DFT-PBEsol predicts that the point defect Zrᵢ⁰ in rhombohedral Zr₃N₂ [R3̄c] (30-atom cell) has an electronic DOS in a window of about ±0.4 eV centered on the Fermi energy of 0.483 states/eV per atom.